Simulation summary

[r2SCAN+rVV10] amorphous Ge27Se50Te23 (remark: a learned potential made the glass): density = 4.54 g/cm³
[r2SCAN with HSE06's shift] amorphous 68.1SnO₂–25.5SiO₂–6.4Ga₂O₃ (mol%) (remark: a learned potential made the glass): theoretical Tauc gap = 2.793 eV, refractive index at 633 nm = 1.898
[r2SCAN+rVV10] amorphous 51.5SiO₂–15.6Y₂O₃–28.7ZrO₂–4.2B₂O₃ (mol%) (remark: a learned potential made the glass): density = 3.93 g/cm³
[r2SCAN+rVV10] amorphous In77Sn23 oxide (remark: a learned potential made the glass; this method failed its lab check; its conductivities tend to be low): Allen-Feldman thermal conductivity (100 K) = 0.435 W/(m K), Allen-Feldman thermal conductivity (150 K) = 0.569 W/(m K), Allen-Feldman thermal conductivity (200 K) = 0.663 W/(m K), Allen-Feldman thermal conductivity (250 K) = 0.728 W/(m K), Allen-Feldman thermal conductivity (400 K) = 0.826 W/(m K), Allen-Feldman thermal conductivity (500 K) = 0.855 W/(m K)